Calculated properties

Calculations on CeMgInBr6 (P-31c) with r2SCAN+U yield a net magnetization of 0.036 T.

Calculations on La8CuMn7O24 (P4/mmm, No. 123) with r2SCAN+U yield a net magnetization of 0.64 T and a spin polarisation at the Fermi level of 100 %.

Calculations on hexagonal Fe7C3 with DFT (r2SCAN) yield a net magnetization of 1.90 T and a spin polarisation at the Fermi level of -51 %.

With r2SCAN+U, we obtain for NaNiScF6 (P-31c, No. 163) a net magnetization of 0.20 T.